Task: estimate the HSE06 result for B20 cobalt monosilicide (+1% strain applied along the [111] axis).
Answer: energy relative to the unstrained structure 1.036 meV/atom and uniaxial tensile stress (negative in compression) 3.442 GPa

Q: What does r2SCAN give for O12PtRuSr8 (R-3, No. 148)?
A: The ΔHf is -2.57 eV atom⁻¹.

Q: What does HSE06 give for In4Ni2Pd (R-3m, No. 166)?
A: The calculated Eg is 0.00 eV.

Task: estimate the PBEsol result for Cu6MnRh2 (C2/m, No. 12).
Answer: cell volume per atom 12.0 Å^3/atom